{"compound": "OH-terminated amorphous SiO2 (4.1 OH nm⁻²)", "system": "reaction O-H* + Ru(EtCp)2 → O-Ru(EtCp)* + EtCpH (Ru(EtCp)2 = bis(ethylcyclopentadienyl)ruthenium) at a full inhibitor layer of trimethoxy(propyl)silane (bound by Si(nPr)(OMe)3 + H* → SiC5H13O2* + CH4O; 2.8 per nm²), 10 Pa gas pressure, 1.45 nm² cell", "method": "transition-state theory on rev-vdW-DF2//r2SCAN+rVV10", "remark": "not checked against measurements; from a constrained structure, not a true saddle; one patch of a glass that a learned potential made; the final products' energy is unknown; the slab has a lower form; with estimated vibrations", "log10(r_net / s⁻¹) per site at 150 °C, competing reactions neglected": -80.2, "log10(r_net / s⁻¹) per site at 250 °C, competing reactions neglected": -65.5, "log10(r_net / s⁻¹) per site at 350 °C, competing reactions neglected": -55.5}